First-principles data

Compound & Symmetry & Theory & Result \\
\hline
quadruple perovskite Fe$_{4}$Cu$_{3}$HoO$_{12}$ & - & r²SCAN+U & electron DOS effective mass 28 mₑ; effective DOS N$_{c}$ (T = 300 K) 3.8e+21 cm^-3; spacing of the two lowest conduction bands in the spin channel of the CBM 0.00 eV; m$_{h}$* 2.3 mₑ; hole DOS effective mass 4.5 mₑ; effective density of states for holes at T = 300 K 2.4e+20 cm^-3 \\
NaBi$_{2}$ScO$_{6}$ & R3, no. 146 & r2SCAN meta-GGA & electron DOS effective mass 0.53 mₑ; effective DOS N$_{c}$ (T = 300 K) 9.6e+18 cm^-3; energy difference between the first and second conduction bands 3.69 eV; m$_{h}$* 1.8 mₑ; hole DOS effective mass 6.2 mₑ; effective density of states for holes at T = 300 K 3.9e+20 cm^-3 \\